Calculated properties

DFT-r2SCAN gives Cs2TeO4 in I-42m an electron effective mass of 0.76 mₑ. DFT (LDA) gives Zn4MgSeTe4 in Imm2 an electron effective mass of 0.09 mₑ.